Calculated properties

| compound | system | theory | remark | result |
|---|---|---|---|---|
| V_O near the Al2O3/4H-SiC(0001) interface | 3.4 Å from the Si-face 4H-SiC (0001) interface (interface 1) into the amorphous Al2O3, bonded to 3 Al | r2SCAN | one site in one model; a metastable level in HSE06; includes a wider rearrangement of the stack; not converged with the cell's size; the same calculation in HSE06 missed its lab check | +1/0 trap level above the valence band edge of 4H-SiC 0.83 eV |
| a Si vacancy with added 2 H near the interface of SiO2 on 4H-SiC(11-20) | 2.3 Å into the 4H-SiC from interface 1 | HISS | one site in one model; a broken-symmetry spin state; the same calculation in HSE06 missed its lab check | 0/-1 trap level above the valence band edge of 4H-SiC 1.99 eV |